Computed values

Formula & Space group & Theory & Remark & Formation energy per atom [eV atom⁻¹] \\
\hline
LaAuSe2 & Pnnm & r2SCAN+D3(BJ) & doubtful: it includes the strain energy of another functional's geometry & -1.46 \\